Simulation summary

| crystal | system | functional | remark | number of contacts from film Ga to electrode O, normalized by interface area [per nm²] | shortest Ga(film)–O(electrode) distance [Å] | average Ga(film)–O(electrode) contact distance [Å] | number of contacts from film Ga to electrode Ni, normalized by interface area [per nm²] | shortest Ga(film)–Ni(electrode) distance [Å] | average Ga(film)–Ni(electrode) contact distance [Å] |
|---|---|---|---|---|---|---|---|---|---|
| shorted MIM capacitor with a wurtzite GaN(0001) layer and LaNiO3(001) electrodes (NiO2 termination) | 8 cation planes thick, cubic perovskite LaNiO3 strained to fit the film, single domain, at the interface that the polarization points toward | r²SCAN+rVV10 | not checked against measurements; an electrode reconstructed; an interface reacted | 11.4 | 1.89 | 1.94 | 13.7 | 2.43 | 2.65 |